{"compound": "amorphous Ga-Zn oxide (Ga:Zn = 2:1)", "system": "O atom (bonded to 2 Ga and 2 Zn; 2.66 Å from the defect) at an O vacancy (charge +2; the missing O was bonded to 2 Ga and 2 Zn; nearest metals Ga at 2.1 Å, Ga at 2.3 Å, Zn at 2.4 Å, Zn at 2.7 Å and Ga at 3.6 Å)", "method": "HSE06 on r2SCAN geometries", "remark": "such values missed their lab check; a learned potential made the glass", "C_Q(¹⁷O) [MHz]": -4.12}
{"compound": "tetragonal Hf0.5Zr0.5O2:Ba,W (P42/nmc, 6.25% Ba and 6.25% W relative to all cations)", "system": "no applied stress, one SQS realization with cell contents Hf14Zr14Ba2W2O64", "method": "PBEsol", "remark": "not checked against measurements; the tetragonal cell is distorted, and is tetragonal only on average", "average high-frequency dielectric constant ε∞": 5.40}
{"compound": "amorphous InGaZnO4 of low density (5.53 g/cm³)", "system": "O atom (neighbours Ga at 1.88 Å (which has 4 O), In at 2.01 Å (4 O), Zn at 2.05 Å (4 O)), defect-free, quenched sample 7, 1 eV broadening, energy scale calibrated to ZnO's measured peak", "method": "r2SCAN with a full core hole", "remark": "such values missed their lab check; a learned potential made the glass", "energy of the 5th of 5 peaks in the oxygen K-edge X-ray absorption spectrum [eV]": 544.6}
{"compound": "reaction Ir(hfac)(CO)2* → Ir(CO)2* + hfac* on Ir(211) precovered with 7.7 NH per nm²", "system": "1.82 nm² cell, hfac: hexafluoroacetylacetonate", "method": "r2SCAN+rVV10//rev-vdW-DF2", "remark": "the same calculation in rev-vdW-DF2 missed its lab check on clean surfaces' barriers; the barrier may be far too high, as the path may not begin at the reactant's lowest pose; DFT didn't follow the whole path", "transition-state energy referenced to the vapor-phase reactant [eV]": -1.27}
{"compound": "clean Cu(100) surface", "system": "O atom (bonded to O, and to 2 Cu of the surface; one of 2 alike) of intact adsorbed O2, surface coverage 0.99 nm⁻²", "method": "RPBE ΔSCF on r2SCAN+rVV10 geometries", "remark": "not checked against measurements", "EB(O 1s) + Φ(adsorbate-free surface) − EB(O 1s of O bonded to 2 H in gas-phase H2O) [eV]": -5.04}
{"compound": "amorphous indium gallium zinc oxide with an atomic ratio of In:Ga:Zn = 2:3:1", "system": "nearest metal to an H on metal at interstitial H (charge -1)", "method": "r2SCAN", "remark": "such values missed their lab check, which had only other elements; a learned potential made the glass; some sites aren't minima in HSE06; some sites include a lasting rearrangement of the glass; most sites probably have a lower form", "site-averaged magnitude of C_Q for ¹¹⁵In (11 sites with In in that position) [MHz]": 275, "lower end of the range of ¹¹⁵In C_Q magnitudes at 11 indium sites [MHz]": 127, "¹¹⁵In quadrupole coupling e²qQ/h (C_Q), largest magnitude among 11 sites occupied by In [MHz]": 409, "standard deviation (1σ) of the magnitude of the ¹¹⁵In quadrupolar coupling constant C_Q over 11 In sites [MHz]": 86, "average absolute quadrupolar coupling constant C_Q of In-115, 5 sites bonded to 4 O and 1 H [MHz]": 290, "average absolute quadrupolar coupling constant C_Q of In-115, 6 sites bonded to 5 O and 1 H [MHz]": 262}
{"compound": "fluorinated α-Al2O3(0001), with 15.3 F per nm²", "system": "reaction Al* + 3 F* + 3 NH3(g) → Al vacancy + Al(NH2)3(g) + 3 HF(g) at a top Al atom (originally bonded to 3 O and 3 F), 1.37 nm² cell", "method": "r2SCAN+rVV10", "remark": "this method missed its lab check on which materials etch", "ΔE_rxn per atom removed (overall reaction) [eV]": 7.91}
{"compound": "α-Ge", "system": "interstitial titanium atom (Ti_i), at the measured lattice, charge +2, spin 1, about C3v symmetry, nucleus: Ge with 4 Ge at 2.44 to 2.57 Å and 1 Ti at 2.58 Å, 2.58 Å from the atom with the most spin, mean of 3 alike", "method": "HSE06", "remark": "the isotropic part lacks core polarization", "isotropic hyperfine coupling A_iso of the ⁷³Ge nucleus [MHz]": 7.64, "⁷³Ge axial hyperfine parameter b (defined by A∥ = a + 2b) [MHz]": 0.14}